| Crystal | Case | Functional | Remark | Result |
|---|---|---|---|---|
| protolytic elimination of H2 from SiHCl3 + CH3C(O)OH to form SiCl3OC(CH3)(O) in the gas phase | - | ωB97X-D3(BJ) | - | molar activation entropy from infinitely separated reactants along the singlet reaction path at 1 bar and 298 K -172.0 J/(mol K); zero-point energy of the singlet transition state relative to the separated reactants -5.5 kJ/mol |
| gas-phase abstraction reaction of Ga(CH3)3 with NH2 to give Ga(CH2)(CH3)2 and NH3 | - | ωB97X-D3(BJ) | - | S(TS) − S(separated reactants) at 298 K and 1 bar on the doublet spin surface -154.7 J/(mol K); ZPVE term in the enthalpy barrier for the doublet channel with respect to infinitely separated reactants 2.7 kJ/mol |
| exchange reaction TiF4(g) + In(CH3)3(g) → Ti(CH3)F3(g) + In(CH3)2F(g) | - | ωB97X-D3(BJ) | - | molar activation entropy from infinitely separated reactants along the singlet reaction path at 1 bar and 298 K -181.4 J/(mol K); zero-point energy of the singlet transition state relative to the separated reactants 6.9 kJ/mol |
| the gas-phase abstraction MoO2F2 + SiCl3 → MoO2F + SiCl3F | - | ωB97X-D3(BJ) | - | S(TS) − S(separated reactants) at 298 K and 1 bar on the doublet spin surface -175.0 J/(mol K); ZPVE term in the enthalpy barrier for the doublet channel with respect to infinitely separated reactants 1.9 kJ/mol |
| protolytic elimination of HCl from Nb(CH3O)2Cl3 + CH3OH to form Nb(CH3O)3Cl2 in the gas phase | - | ωB97X-D3(BJ) | - | molar activation entropy from infinitely separated reactants along the singlet reaction path at 1 bar and 298 K -167.5 J/(mol K); zero-point energy of the singlet transition state relative to the separated reactants -7.0 kJ/mol |
| gas-phase reaction Co(Me-amd)2 → Co(Me-amd)(CH3) + CH3NCNCH3 | Me-amd: N,N'-dimethylacetamidinate | PBE0-D3(BJ) | the same calculation in ωB97M-V missed its lab check on main-group barriers; the saddle lies below the separated products; a ground state's spin is unsure; a bond opens before this saddle, over an unknown barrier | S(TS) − S(reactants) at 298 K and 1 bar, single step 23 J/(mol K) |
| protolytic elimination of C2H6 from Al(C2H5)(CH3O)2 + CH3OH to form Al(CH3O)3 in the gas phase | - | ωB97X-D3(BJ) | - | molar activation entropy from infinitely separated reactants along the singlet reaction path at 1 bar and 298 K -164.6 J/(mol K); zero-point energy of the singlet transition state relative to the separated reactants -4.5 kJ/mol |
| the gas-phase protolysis GeCl4 + HN(CH3)2 → GeCl3N(CH3)2 + HCl | - | ωB97X-D3(BJ) | - | molar activation entropy from infinitely separated reactants along the singlet reaction path at 1 bar and 298 K -167.9 J/(mol K); zero-point energy of the singlet transition state relative to the separated reactants -0.8 kJ/mol |